First-principles data

InSb (Pmmn) (ε = -3% along [010], all other strain components zero) was studied in PBE (remark: doubtful), where its E_strain equals 8.463 meV/atom. Within Tersoff (force field), C₅Si (P3m1) ((0001) biaxial strain, ε = -0.75%) (remark: doubtful: it relaxed to a cell whose proportions differ from the given one's by over 8%) is found to have an E_strain of 14.54 meV/atom and an average in-plane stress (σ_xx + σ_yy)/2 (tensile > 0) of -33.97 GPa.